First-principles data

| Crystal | Symmetry | System | Method | Remark | Electron affinity χ [eV] | experiment |
|---|---|---|---|---|---|---|
| PtSiS | - | (100) film, approx. thickness 9 Å, Te instead of the outermost S | PBEsol | - | 4.56 | - |
| VSe2 | - | sheet | HSE06 | - | 4.95 | - |
| YGaI4 | C2/m, no. 12 | sheet, number of layers: 1 | HISS | - | 3.61 | - |
| InSiO3 | P-31m, no. 162 | (11-20) surface plane, d_slab = 7.1 Å | LDA | - | 5.06 | - |
| Li2MnTeO6 | C2 | (100) surface, 9.5 Å film | r2SCAN | - | 5.60 | - |
| ordered Zr0.5Ti0.5O2 | P2_1, no. 4 | (001) surface plane, d_slab = 5.1 Å | r2SCAN | - | 1.72 | - |
| stannite CuZn2InS4 | - | (100) surface plane, d_slab = 10.8 Å | PBEsol | - | 3.73 | - |
| Sr2InNbO6 | P2_1/c, no. 14 | (010) surface plane, d_slab = 11.5 Å | PBEsol | - | 3.17 | - |
| Pb3Se2Te | P-3m1, no. 164 | (10-10) surface plane, d_slab = 11.4 Å | HSE06 | - | 3.84 | - |
| anatase TiO2 | I41/amd | (110) surface, 4.0 Å film | LAK | - | 4.01 | TiO2 (anatase, I41/amd): electron affinity 3.9 eV |
| Ge4SSe3 | P21/m | sheet, 2 layers | rVV10 | - | 3.71 | - |
| BeZnS2 | Pmn2_1, no. 31 | (010) surface plane, d_slab = 14.5 Å | HSE06 | - | 2.71 | - |
| NaCd2InS4 | I-42m | (100) surface, 9.0 Å film | HISS | - | 4.06 | - |
| BiInSb2Se6 | Cm | sheet, 1 layer | r2SCAN+D3(BJ) | doubtful | 4.60 | - |
| Pb2SnSTe2 | P3m1, no. 156 | (11-20) surface plane, d_slab = 4.4 Å | HSE06 | - | 3.27 | - |
| BaPb2C2O6F2 | R-3m, no. 166 | sheet, number of layers: 1 | rVV10 | - | 1.60 | - |